Computed values

| formula | space group | case | method | remark | result |
|---|---|---|---|---|---|
| RbHgBiBr5Cl | P1 | - | PBEsol | - | mean electronic relative permittivity 3.762; long-wavelength refractive index (mean over directions) 1.940 |
| TiTa2Mo3 | P4/mmm, tetragonal | - | HSE06 | - | density of states within about 0.2 eV of the Fermi level 0.887 states/eV per atom; elastic constant C11 314.4 GPa; elastic constant C12 154.5 GPa; elastic constant C13 199.6 GPa; elastic constant C33 270.9 GPa; elastic constant C44 -9.21 GPa |
| RhLiCu4 | F-43m | - | HSE06 | - | Poisson's ratio (Hill average) 0.302; longitudinal speed of sound in a polycrystal 4.841 km/s; transverse speed of sound in a polycrystal 2.577 km/s; elastic Debye temperature 365.8 K |
| InAl3P3Sb | P3m1 | - | HSE06 | - | volume 24 Å³/atom |
| Hf4SnC2Se | P-6m2 | - | vdW-DF | - | density of states within about 0.2 eV of the Fermi level 0.318 states/eV per atom |
| Na4H2O2BrCl | Pm, monoclinic | - | SevenNet-0 (machine-learned potential) | - | formation energy -1.5 eV/atom |
| Sr6Mg3ZnCu2 | Cmmm, orthorhombic | - | r2SCAN | - | density of states within about 0.4 eV of the Fermi level 0.804 states/eV per atom; highest zone-centre vibration of the computed cell 168.4 cm⁻¹; energy of mixing from Sr2MgZn and Sr2MgCu in the P4/mmm structure 4.341 meV/atom |
| Rb2PbZnF6 | Fm-3m, cubic | - | optB88-vdW | - | formation energy -2.8 eV/atom |
| HgTl2PbCl4 | C2/m | -1% biaxial strain in the (100) plane | SevenNet-l3i5 (machine-learned potential) | doubtful: it relaxed to a cell whose proportions differ from the given one's by over 8% | volume 34 Å³/atom |
| GeSi5C2 | Amm2, orthorhombic | 4.5 GPa | PBEsol | without LO-TO splitting | highest zone-center phonon frequency 692 cm-1 |
| ZnInGaSe4 | I-4, tetragonal | - | r2SCAN | - | formation energy -0.8 eV/atom |
| ScTaO4 (scandium tantalate) | I41md, tetragonal | - | r2SCAN | - | calculated band gap 3.7 eV |
| CaZnOS (calcium zinc oxysulfide) | P63mc, hexagonal | - | r2SCAN+rVV10 | - | volume 17 Å³/atom |
| SnPbGe2Si8 | P1, triclinic | biaxially strained by +2.4% in the (010) plane, cell otherwise fixed | MN15 | - | calculated smallest direct gap 1.998 eV |
| Y2Ti3MnAl4C2 | Fmmm, orthorhombic | - | vdW-DF-cx | not the ground state | net magnetic moment 0.2 μB/atom |
| Ga4N2AsSb | Pmm2 | - | r2SCAN | without LO-TO splitting | highest zone-center phonon frequency 622 cm-1 |
| Cd5SSe3Te | R3m, rhombohedral | uniaxial strain ε = +1.2% along [11-20] | HSE06 | - | volume 30 Å³/atom |
| Mg2ZnCd3Se6 | P1, triclinic | - | PBEsol | - | bulk modulus 52 GPa |
| In2Al | I4/mcm, tetragonal | - | r2SCAN | - | density of states within about 0.2 eV of the Fermi level 0.396 states/eV per atom; Drude plasma energy (mean over directions) 8.924 eV; Drude plasma energy (in the basal plane) 9.002 eV; Drude plasma energy (along c) 8.766 eV; resistivity times mean free path, ρλ (mean over directions) 8.572 10⁻¹⁶ Ω m²; resistivity times mean free path, ρλ (in the basal plane) 8.431 10⁻¹⁶ Ω m² |
| Ag2Bi2S3Se | C2, monoclinic | lattice parameters set to Ag2Tl2S3Se values | TPSS | - | calculated smallest direct gap 0.618 eV |
| MgYAu2Hg2 | P-3m1, trigonal | - | HSE12s | - | volume 22 Å³/atom |
| TiTaGaC | P-3m1, trigonal | - | MACE-MPA-0 (machine-learned potential) | - | formation energy -0.7 eV/atom |
| BeZn3STe3 | R3m, rhombohedral | - | HSE06 | - | lattice constant a 8.277 Å; lattice constant c 10.05 Å; density 5.178 g/cm³; mean distance to the nearest neighbour 2.380 Å |
| NaTlTe2 | R-3m | - | PBEsol+D3 | - | density of states within about 0.2 eV of the Fermi level 0.450 states/eV per atom; mean Fermi velocity 3.723 10⁵ m/s |
| Cs2RbTlCl4 | I4/mmm, tetragonal | - | PET-OMat-S+D3(BJ) (machine-learned potential) | - | shear modulus (Hill average) 7.01 GPa; Young's modulus (Hill average) 18.36 GPa; elastic constant C11 37.50 GPa; elastic constant C12 5.25 GPa; elastic constant C13 5.49 GPa; elastic constant C33 37.37 GPa |
| LaSeF (lanthanum fluoride selenide) | R-3m, rhombohedral | - | PBEsol | - | formation energy -2.9 eV/atom |
| V3InC2 | P63/mmc | - | PBEsol | - | lowest optical phonon at the zone centre (negative if imaginary) 62.65 cm⁻¹; resistivity from phonons at 300 K (in the basal plane) 18.39 μΩ cm; resistivity from phonons at 300 K (along c) 80.71 μΩ cm; electron-phonon coupling constant λ 0.308; electrons' mean free path at 300 K 5.530 nm |
| Ti3VC2As2 | P3m1 | on the lattice of Ti3VC2Sb2 | PBEsol | - | phonon-limited resistivity at 300 K 39 μΩ cm |
| YAgNi | Imma | - | PBEsol | - | longitudinal speed of sound in a polycrystal 4.485 km/s; transverse speed of sound in a polycrystal 2.213 km/s; elastic Debye temperature 284.1 K |
| Ti3Ir2NiGa3 | P-62m | - | PBEsol | - | lowest optical phonon at the zone centre (negative if imaginary) 102.3 cm⁻¹ |
| ScZr2Al | I4/mmm, tetragonal | - | PBEsol | - | formation energy -0.3 eV/atom |
| Ba2PdCuP2 | P-6m2, hexagonal | - | HSE06 | - | density of states within about 0.2 eV of the Fermi level 0.206 states/eV per atom |